Computed values

BaRh2Sb (space group R-3m), (10-10) surface, 6.5 Å film
functional: MACE-MPA-0 (machine-learned potential)
surface energy: 0.98 J/m^2

Hf3Se4(001) slab (space group C2/m), 11.8 Å film
functional: HSE06
remark: doubtful: it includes the strain energy of another functional's geometry
surface energy: 1.26 J/m^2

ZnBa(11-20) slab (space group P63/mmc), 11.5 Å film
functional: BEEF-vdW
remark: doubtful: it includes the strain energy of another functional's geometry
surface energy: 0.46 J/m^2

Al2InZn2(100) slab (space group I4/mmm), 4.0 Å film
functional: PBEsol
surface energy: 0.97 J/m^2

Mo3Ta4(001) slab (space group C2/m), 14.1 Å film
functional: PBEsol
surface energy: 3.43 J/m^2

MoHfN2(100) slab (space group Pnma), 13.6 Å film
functional: vdW-DF2
remark: doubtful: it includes the strain energy of another functional's geometry
surface energy: 2.56 J/m^2

AgBa5(110) slab (space group P4/mmm), 8.8 Å film
functional: r²SCAN+SOC
surface energy: 0.34 J/m^2

CrFrSe2(11-20) slab (space group R3m), 5.8 Å film
functional: revTPSS
remark: doubtful: it includes the strain energy of another functional's geometry
surface energy: 0.34 J/m^2

ordered Si1.5Ge0.5C(010) slab (space group Cm), 4.7 Å film
functional: PBEsol
surface energy: 1.49 J/m^2

AuV8(101) slab (space group I4/mmm), 8.7 Å film
functional: PET-OMat-S (machine-learned potential)
surface energy: 2.43 J/m^2

In2AlN3 (space group I-4m2), (100) surface, 5.1 Å film
functional: PET-MAD-S 1.6 (machine-learned potential)
surface energy: 1.79 J/m^2

Sc3Zn4Al2 (space group C2/m), (001) surface, 21.8 Å film
functional: HSE03
remark: doubtful: it includes the strain energy of another functional's geometry
surface energy: 1.23 J/m^2